DFT results

Q: What does r2SCAN give for Ga2Mg3Ba (space group P-1)?
A: The lattice constant a is 4.608 Å, the lattice constant b is 8.610 Å and the lattice constant c is 8.774 Å.

Q: What does HSEsol give for a titanium-on-indium substitution (TiIn) (next to 3 As and 1 P) in Ga2In4PAs5 (space group C2) (substituted fraction x = 1/12) (remark: doubtful: a hybrid seldom loses a moment, so this one has probably kept a false state from its start)?
A: The calculated widest gap near the Fermi level is 0.772 eV, the calculated gap between filled and empty levels is 0.000 eV, the net spin moment of the cell is 0.000 μB and the largest spin moment on one atom is 0.000 μB.

Task: estimate the MS1 result for an isolated sheet of ScSbSeTe2 (space group C2/m) (2 layers thick).
Answer: ionization potential 5.23 eV

Task: estimate the HSE06 result for Ni3Pt4Mo (space group C2/m).
Answer: density of states within about 0.4 eV of the Fermi level 0.343 states/eV per atom, spin polarisation near the Fermi level -3.76 % and largest spin moment on one atom 1.351 μB

Task: estimate the HISS result for a silver-on-zinc substitution (AgZn) (site 2 of 3) in Sn3Zn4AuSr2 (space group C222) (substituted fraction x = 1/12).
Answer: density of states within about 0.4 eV of the Fermi level 0.268 states/eV per atom

Q: What does r2SCAN+SOC give for a tantalum-on-niobium substitution (TaNb) (site 2 of 2) in Ti2Si3Nb2C7 (space group Cm) (substituted fraction x = 1/6)?
A: The density of states within about 0.4 eV of the Fermi level is 0.268 states/eV per atom.

Q: What does HSEsol give for the (10-10) surface of GdAgSi (space group P-62m) (12.1 Å film)?
A: The calculated band gap is 0.00 eV.

Task: estimate the HSE06 result for Pb substituting for Ga in SrIrGaO6 (space group P312) (1 in 6) (remark: doubtful: this method may have relaxed the cell to another structure than the given one).
Answer: substitution energy 2.50 eV

Task: estimate the rVV10 result for a sheet of CuV2F12 (space group P-1) (1 layer).
Answer: net magnetic moment 0.07 μB per atom

Q: What does HSE06 give for Au substituting for Pd in PdNi7 (space group Fm-3m) (1 in 4) (remark: doubtful: the average over energy may be far from the value at the Fermi level itself, and can even change the other way)?
A: The spin polarisation near the Fermi level is -43.48 %.

Task: estimate the HSE06 result for ordered CsCl0.75Br0.25 (space group Pm-3m).
Answer: calculated widest gap near the Fermi level 5.798 eV and calculated gap between filled and empty levels 5.798 eV

Task: estimate the MACE-MPA-0 (machine-learned potential) result for spinel Rh2FeS4.
Answer: volume 16.1 Å³ per atom

Task: estimate the r2SCAN+D3(BJ) result for Sc substituting for Nb in 2H-NbS2 (space group P63/mmc) (25% Sc).
Answer: density of states within about 0.4 eV of the Fermi level 0.671 states/eV per atom

Task: estimate the PBEsol+DMFT result for Ga2Pd3Mn (space group P4/mmm).
Answer: largest lasting moment of a d shell in the paramagnet 3.955 μB and largest instantaneous moment of a d shell 4.031 μB

Task: estimate the r2SCAN result for a neutral palladium vacancy defect (VPd) (next to 2 Mg, 8 Pd and 2 W) in Pd6WMg (space group P4/mmm) (supercell of 32 atoms).
Answer: density of states within about 0.4 eV of the Fermi level 0.442 states/eV per atom

Q: What does PET-OMat-S (machine-learned potential) give for Co3IrRu3 (space group P3m1)?
A: The shear modulus (Hill average) is 131.7 GPa, the Young's modulus (Hill average) is 334.4 GPa, the elastic constant C11 is 448.1 GPa, the elastic constant C12 is 155.8 GPa, the elastic constant C13 is 133.3 GPa and the elastic constant C33 is 438.5 GPa.